Calculated properties

An O atom (bonded to 1 In and 2 Ga; 3.17 Å from the defect) at interstitial H (charge +1; as a hydroxyl; nearest metals Zn at 2.5 Å, Zn at 2.5 Å, In at 2.8 Å, Zn at 3.4 Å and In at 3.5 Å) in low-density a-InGaZnO4 (ρ = 5.53 g/cm³) was studied in LAK on r2SCAN geometries (remark: such values missed their lab check; a learned potential made the glass), where its quadrupole coupling C_Q of ¹⁷O equals 3.01 MHz.